Simulation summary

HSE run on sodium calcium hafnium telluride (Na2CaHfTe4) in P2/m finished: shortest distance from Hf to its first shell of neighbours = 2.890 Å, longest distance from Hf to its first shell of neighbours = 2.951 Å